First-principles data

We ran GGA-PBEsol on Mg2Pb3S5 (space group R-3m, no. 166) and found that its bulk elastic modulus is 66 GPa.

We ran HSE on Hf2AlC (space group R3m, no. 160) and found that its volume is 16.6 Å3/atom.

We ran HSE12s on rock-salt TaC ([001]–[110] shear strain: +1.5%) and found that its DOS within ~0.2 eV of EF is 0.256 states/eV per atom, its ⟨vF⟩ is 11.69 10⁵ m/s, its strain energy Es is 1.666 meV/atom and its σ_shear is 3.310 GPa.

We ran HSE on ordered Rb0.5K2.5P (space group P3m1, no. 156) (ε_biax = -0.75% in the (0001) plane) and found that its volume is 35.7 Å3/atom.

When Ta5Mo3 (space group P4/mmm, no. 123) is calculated with HSEsol+SOC, the volume is 16.6 Å3/atom.

We ran GGA-PBEsol on CrVO4-type InPO4 (remark: without LO-TO splitting) and found that its highest phonon wavenumber at q = 0 (without LO–TO splitting) is 1138 cm-1.

When TiRh5 (space group Cmmm, no. 65) (uniaxially strained by +2% along [001], zero transverse strain) is calculated with r²SCAN, the average nearest-neighbor distance is 2.682 Å, the shortest bond length from Ti to its first coordination sphere is 2.674 Å and the maximum first-shell Ti–neighbour separation r_max is 2.739 Å.

When Rh2PtGa (space group P4/mmm, no. 123) is calculated with GGA-PBEsol, the C13 is 224.2 GPa, the C33 is 304.9 GPa, the C44 is 141.8 GPa, the isotropically averaged Drude plasma energy is 5.569 eV, the in-plane Drude plasma frequency is 5.344 eV and the ħω_p,c is 5.992 eV.

When NaMgP (space group P-6m2, no. 187) is calculated with SCAN, the formation energy is -0.55 eV per atom.

We ran GGA-PBEsol on 4H-Ag (space group P6_3/mmc, no. 194) (ε_biax = -1% in the (0001) plane) (remark: doubtful) and found that its strain energy Es is 2.180 meV/atom.

We ran PET-OMAD-S (machine-learned potential) on Al3B3P4As2 (space group P3m1, no. 156) and found that its C44 is 48.82 GPa, its Poisson's ratio from the Hill-averaged bulk and shear moduli is 0.266, its HV (empirical estimate) is 8.306 GPa, its longitudinal wave velocity of the polycrystalline aggregate is 7.290 km/s, its transverse elastic wave velocity in the polycrystal is 4.114 km/s and its θD from the mean sound velocity is 535.4 K.

We ran r²SCAN on Ni3Cu2Ge (space group Cmmm, no. 65) and found that its DOS within ~0.2 eV of EF is 0.393 states/eV per atom, its arithmetic mean of the Voigt and Reuss shear moduli is 74.32 GPa, its aggregate Young's modulus Y (VRH) is 197.6 GPa, its Poisson's ratio from the Hill-averaged bulk and shear moduli is 0.329, its longitudinal wave velocity of the polycrystalline aggregate is 5.606 km/s and its transverse elastic wave velocity in the polycrystal is 2.829 km/s.

We ran r²SCAN on Al2Ga2P2AsSb (space group Pmm2, no. 25) (remark: without LO-TO splitting) and found that its highest phonon wavenumber at q = 0 (without LO–TO splitting) is 413 cm-1.

We ran OFR2 on Sc4TiO4 (space group I4/m) and found that its DOS within ~0.2 eV of EF is 0.616 states/eV per atom.

When TiZrSnS6 (space group Cm, no. 8) is calculated with vdW-DF2 (remark: doubtful: the cell and its end members may not have kept one structure), the mixing energy relative to TiSn2S6 and TiZr2S6 in the C2/m structure is 6.256 meV/atom.

We ran r²SCAN+SOC on δ-WN (space group P-6m2, no. 187) and found that its DOS within ~0.2 eV of EF is 0.510 states/eV per atom and its ⟨vF⟩ is 6.854 10⁵ m/s.

We ran DFT-LDA on Zn4SSe2Te (space group P4/mmm, no. 123) (remark: doubtful: it includes the strain energy of another functional's geometry) and found that its formation energy is -0.34 eV per atom.

When VWIrPt (space group Pmmm, no. 47) is calculated with MS0, the volume is 14.1 Å3/atom.

When BaSrAg (space group I4mm, no. 107) is calculated with GGA-PBEsol, the volume is 37.8 Å3/atom.

When Sr2NiAuN (space group P4/mmm, no. 123) is calculated with SCAN+rVV10, the volume is 20.4 Å3/atom.

We ran PET-OMat-S (machine-learned potential) on SrAg2Se2 (space group P-3m1, no. 164) (remark: without LO-TO splitting) and found that its highest phonon wavenumber at q = 0 (without LO–TO splitting) is 155 cm-1.

We ran r²SCAN on SbSO3F (space group P2_1/m, no. 11) and found that its ⟨ε∞⟩ is 3.186 and its zero-frequency electronic refractive index (directional average) is 1.785.

When LaNbO4 (space group C2/m, no. 12) is calculated with DFT-LDA (remark: doubtful: it includes the strain energy of another functional's geometry), the formation energy is -3.39 eV per atom.

We ran PET-OMAD-S (machine-learned potential) on CoRhSi4 (space group P4/mmm) and found that its θD from the mean sound velocity is 446.6 K.